Formula & Space group & Case & Functional & Shortest Pb–Si separation, defect charge 0 [angstrom] & Displacement of Pb from the lattice site in charge state 0 [angstrom] \\
\hline
diamond cubic silicon & Fd$\bar{3}$m, No. 227 & Pb on a lattice site & HSE06 & 2.56 & 0.04 \\